Calculated properties

1. BaCuScS3 (No. 63), at 300 K: r²SCAN lattice thermal conductivity κL of an individual 100 nm crystallite along the a axis 3.3 W/(m·K), b-axis κph within one 100 nm crystallite 1.5 W/(m·K), κL along c in a single 100 nm grain 2.2 W/(m·K)
2. BaYAgTe2S (No. 63), at 300 K: r2SCAN+rVV10 lattice thermal conductivity κL of an individual 100 nm crystallite along the a axis 1.8 W/(m·K), b-axis κph within one 100 nm crystallite 0.96 W/(m·K), κL along c in a single 100 nm grain 1.4 W/(m·K)